A cobalt-for-rhodium substitution (CoRh) in La2NiRh3 (space group R-3m, no. 166) (1 in every 12 substituted) was studied in DFT-HSE06, where its near-Fermi-level density of states (DOS, window half-width ≈ 0.4 eV) equals 0.487 states/eV per atom.
Ge3Pd4SnSr2 (space group P-4m2, no. 115) was studied in DFT-PBEsol, where its near-Fermi-level density of states (DOS, window half-width ≈ 0.4 eV) equals 0.498 states/eV per atom.
OSc6Sn2 (space group Fm-3m, no. 225) was studied in DFT-PBEsol, where its near-Fermi-level density of states (DOS, window half-width ≈ 0.4 eV) equals 1.127 states/eV per atom.
A neutral Ag vacancy (site 1 of 2) in Pt13Ag3 (space group P-6m2) (48-atom cell) was studied in DFT-r2SCAN, where its near-Fermi-level density of states (DOS, window half-width ≈ 0.4 eV) equals 1.038 states/eV per atom.
Within DFT-r2SCAN, Sc6ZnSe5 (space group C2/m) is found to have a near-Fermi-level density of states (DOS, window half-width ≈ 0.4 eV) of 0.404 states/eV per atom.
Within r2SCAN+rVV10, BiTeY2 (space group R-3m, no. 166) is found to have a near-Fermi-level density of states (DOS, window half-width ≈ 0.4 eV) of 0.414 states/eV per atom.
A zinc-for-palladium substitution (ZnPd) (next to 2 Pd, 6 Ru and 4 Ta) in Pd3Ru3Ta2 (space group Pmmm, no. 47) (1 in every 12 substituted) was studied in DFT-HSE06, where its near-Fermi-level density of states (DOS, window half-width ≈ 0.4 eV) equals 0.466 states/eV per atom.
Li substituting for Ca (6-fold site) in Ca5Ir3O12 (space group P-62m) (1 in 10) was studied in DFT-r2SCAN, where its near-Fermi-level density of states (DOS, window half-width ≈ 0.4 eV) equals 0.555 states/eV per atom.
Within DFT (LDA), a neutral zinc vacancy defect (VZn) in AlCa4Zn (space group P4/mmm, no. 123) (calculated in a cell of 24 atoms) is found to have a near-Fermi-level density of states (DOS, window half-width ≈ 0.4 eV) of 0.851 states/eV per atom.
When FePd3 (Pm-3m) is measured, the ordered moment is 2.73 μB (Cu3Au type, for Fe, 300 K, neutron diffraction and magnetization). Within r2SCAN+rVV10, L12 FePd3 is found to have a near-Fermi-level density of states (DOS, window half-width ≈ 0.4 eV) of 0.713 states/eV per atom, an electron spin polarization in an energy window around EF of -45.36 % and a maximum local spin moment of 3.581 μB.
Within rVV10, a chromium-for-tantalum substitution (CrTa) (site 1 of 2) in 4Hc-Se2Ta (1 in every 12 substituted) is found to have a near-Fermi-level density of states (DOS, window half-width ≈ 0.4 eV) of 0.616 states/eV per atom, an electron spin polarization in an energy window around EF of -11.63 %, a net spin magnetic moment per cell of 2.074 μB and a maximum local spin moment of 2.059 μB.
Within DFT-r2SCAN, CaGaRhY (space group Amm2, no. 38) is found to have a near-Fermi-level density of states (DOS, window half-width ≈ 0.4 eV) of 0.658 states/eV per atom.
Within mBEEF, a gallium-for-aluminum substitution (GaAl) (13-fold site) in Al16Pt7Ti6 (space group Fm-3m, no. 225) (1 in every 16 substituted) is found to have a near-Fermi-level density of states (DOS, window half-width ≈ 0.4 eV) of 0.294 states/eV per atom.
Within HISS, HfN6NbTi4 (space group P4mm, no. 99) is found to have a near-Fermi-level density of states (DOS, window half-width ≈ 0.4 eV) of 0.314 states/eV per atom.
Hf3CuZn8 (space group Cm) was studied in r2SCAN+SOC, where its near-Fermi-level density of states (DOS, window half-width ≈ 0.4 eV) equals 0.572 states/eV per atom.
PdS2Se4V2 (space group C2/m, no. 12) was studied in SCAN+rVV10, where its near-Fermi-level density of states (DOS, window half-width ≈ 0.4 eV) equals 0.268 states/eV per atom.
RuO2 (space group Pa-3) was studied in r2SCAN+SOC, where its near-Fermi-level density of states (DOS, window half-width ≈ 0.4 eV) equals 0.512 states/eV per atom.
Ag3Cu2Pd2 (space group Cm, no. 8) was studied in DFT-PBEsol, where its near-Fermi-level density of states (DOS, window half-width ≈ 0.4 eV) equals 0.301 states/eV per atom and its enthalpy of mixing ΔH_mix from the C2/m end members Pd2Ag5 and Pd2Cu5 equals 50.33 meV/atom.
An iodine-for-tellurium substitution (ITe) (site 2 of 2) in mitrofanovite Pt3Te4 (space group R-3m, no. 166) (1 in every 16 substituted) was studied in r2SCAN+D3(BJ), where its near-Fermi-level density of states (DOS, window half-width ≈ 0.4 eV) equals 0.324 states/eV per atom.
A neutral aluminum antisite on the ruthenium site (AlRu) (next to 6 Al and 3 U) in AlRuU (space group P-62m, no. 189) (calculated in a cell of 27 atoms) was studied in TASK, where its near-Fermi-level density of states (DOS, window half-width ≈ 0.4 eV) equals 1.190 states/eV per atom, its electron spin polarization in an energy window around EF equals 48.97 %, its net spin magnetic moment per cell equals 21.5 μB and its maximum local spin moment equals 2.418 μB.
Sn substituting for As in Sr5Si2As (space group Fmmm) (1 in 4) was studied in HISS, where its near-Fermi-level density of states (DOS, window half-width ≈ 0.4 eV) equals 0.235 states/eV per atom.
Within DFT-r2SCAN, BaAu2Bi4 (space group P42/mnm) is found to have a near-Fermi-level density of states (DOS, window half-width ≈ 0.4 eV) of 0.428 states/eV per atom.
Within r2SCAN+rVV10, a copper-for-ruthenium substitution (CuRu) (4-fold site) in Ga8Ru3Y3 (space group C2/m, no. 12) (1 in every 6 substituted) is found to have a near-Fermi-level density of states (DOS, window half-width ≈ 0.4 eV) of 0.476 states/eV per atom.
Within DFT-PBEsol, a neutral nickel antisite on the lead site (NiPb) (7-fold site) in La4Ni3Pb4 (space group R3, no. 146) (calculated in a cell of 33 atoms) is found to have a near-Fermi-level density of states (DOS, window half-width ≈ 0.4 eV) of 0.764 states/eV per atom.